Simulation summary

[HSE12s+SOC] NiAuAl2 (R3m): N(E) within ~0.2 eV of EF = 0.297 states/eV per atom, mean Fermi speed = 7.535 10⁵ m/s
[r²SCAN] MnRu3Ga2 (P-3m1): heat of formation = -0.33 eV/atom
[GGA-PBEsol] tetragonal HfThCl₈ (No. 119): bulk modulus K = 42 GPa
[SOGGA11] monoclinic ordered Sr₀.₇₅Ca₁.₂₅NF (No. 8): average electron effective mass = 0.97 m₀